Calculated properties

According to DFT-HSE06, MgZnGaSbN4 in #7 has a calculated least direct gap of 2.23 eV.

At the r²SCAN+rVV10 level, Cs2Se2 in #55 shows a calculated least direct gap of 1.67 eV.

According to the study of adsorption in HSE06 (starting from r²SCAN's structures), a (0001)-oriented surface of ZnMnO3 in #148 (slab: large) has an adsorption energy of H2O by HSE06 of -0.65 eV and an adsorption energy of NH3 by HSE06 of -0.73 eV.

At the DFT-PBEsol level, Ti2VSi2 in P4/mbm shows a bulk modulus of 168 GPa.